- a free-standing (011) film of 8 cation layers cut from polar orthorhombic (Pca21) ZrO2, polar axis c, with 1 × (O replaced by N on the positive face and O replaced by F on the negative face) per 38 Å² cell: one-shot HSE06 on r2SCAN+rVV10 orbitals and geometries (remark: not checked against measurements) surface energy (mean of both faces, relative to the crystal and free HF and NH3 and H2O at 0 K) 1.59 J/m^2, energy relative to the bulk monoclinic (P21/c) phase and free HF and NH3 and H2O at 0 K 530.8 meV per cation, bulk energy of the parent phase with respect to monoclinic P21/c bulk 62.4 meV per cation